Calculated properties

BaMg2P2O8 (space group P-3, trigonal) / r2SCAN / average electron effective mass: 0.53 mₑ